DFT results

RPBE run on antifluorite Ir2P, (111) surface plane, thickness t = 6.5 Å finished: vacuum work function = 4.22 eV
PBEsol run on FeCoB2 (space group #11), Mn_Fe center, Mn doping level: 25% finished: average DOS within approximately ±0.4 eV of the Fermi level = 0.686 states/eV per atom, DOS spin polarization near E_F = -47.00 %, total magnetic moment per cell = 4.929 μB, largest local magnetic moment (spin contribution) = 1.500 μB